Simulation summary

crystal  symmetry  system  functional  remark  result
α-Al2O3  R-3c  Re on Al's site  HSE06  -  luminescence band width at room temperature for capture of a hole by the defect with charge 0 0.76 eV
Al₅Y₃O₁₂ garnet  -  W atom occupying an Y lattice site (WY)  DD-RSH-CAM  -  PL FWHM (300 K, electron capture, initial charge +2) 0.80 eV
ferroelectric orthorhombic ZrO₂  -  Co interstitial (Coᵢ)  DD-RSH-CAM  a lower state may be missing; this method missed its lab check on levels  luminescence band width at room temperature for capture of a hole by the defect with charge +1 0.69 eV
zinc-blende BP  F-43m  F on P's site  HSE06  -  PL FWHM (300 K, electron capture, initial charge +1) 0.22 eV